DFT results

When Zn at the coherent interface of Ir(111) with Ru(0001) (most stable site, one solute atom per 0.77 nm², matched at 1:1 surface cells, rotated by 0°, Ru strained by 0.5% and 0.5%) is calculated with r2SCAN meta-GGA (remark: an idealized interface, with no sites tried inside the Ru), the shortest Zn-Ir distance from the solute is 2.72 Å, the Bader charge of the Zn solute is 0.69 e and the Voronoi volume of the Zn solute is 14.4 Å³.